Q: What does r2SCAN give for PtInAl (F-43m) (+1.2% biaxial strain in the (001) plane)?
A: The theoretical band gap is 0.00 eV.

Task: estimate the PBE result for a sheet of ZrSe2 (+1.2% uniaxial strain along a shortest lattice vector).
Answer: theoretical band gap 0.51 eV

Q: What does LDA give for Al2SeS (R3m) (at 3 GPa)?
A: The theoretical band gap is 0.76 eV.

Q: What does HSE06@PBE give for InGaAl2P4 (Cm) (-3% biaxial strain in the (001) plane)?
A: The theoretical band gap is 1.80 eV.